First-principles data

formula; space group; method; remark; mixing energy relative to Y3AlC and Ti3AlC in the Pm-3m structure [meV/atom]
Y2TiAlC; P4/mmm, #123; PET-OMAD-S (machine-learned potential); doubtful: the cell and its end members may not have kept one structure; 77.81